First-principles data

Formula	Symmetry	Case	Functional	Remark	Calculated minimum direct band gap [eV]
PbSnSe2 (001)	P4/nmm	12.1-Å-thick slab	hybrid DFT (HSE06)	-	0.881
Cd4ZnSeTe4	Cm	(010) surface, 8.9 Å film	MS0	-	1.704
BeCu2I4 (101)	I-42m	5.3-Å-thick slab	HISS+SOC	-	4.510
ordered Ba0.5Ca0.5AuAs (11-20)	P-3m1	11.1-Å-thick slab	HSEsol+SOC	doubtful: the gap is so narrow that the bands may be crossed or inverted	0.091